{"compound": "the reaction SiFN(CH3)2* → N(CH3)2* + SiF* on Si-terminated C49-TiSi2(021) (axes a < c < b)", "method": "rev-vdW-DF2", "N–Si distance in the transition state, breaking bond [angstrom]": 2.40, "ν_imag of the transition state (magnitude, slab frozen) [1/cm]": 138, "Q_ads^TS (Bader, net) [e]": -0.80, "ZPE difference between transition state and initial state [eV]": -0.05}